r²SCAN+rVV10 gives La₈As₃Se₄S [R-3m] a quadrupole coupling size (S) of 0.887 MHz and a highest NQR line (S) of 0.443 MHz.
DFT (r2SCAN) gives IrZnIn₂ [P6₃/mmc] a quadrupole coupling size (In) of 115 MHz and a highest NQR line (In) of 19.1 MHz.
r²SCAN+U gives Mn₂(SO₃)(OH)₂ [Pnma] a quadrupole coupling size (H) of 0.295 MHz, a highest NQR line (H) of 0.223 MHz, a field gradient Vzz (S) of -20.0 ×10²¹ V/m², a field gradient's asymmetry (S) of 0.02, a quadrupole coupling size (S) of 33.5 MHz and a highest NQR line (S) of 16.8 MHz.
r²SCAN+U gives BaFe₄InO₇ [P2₁] a quadrupole coupling size (In) of 51.8 MHz and a highest NQR line (In) of 8.56 MHz.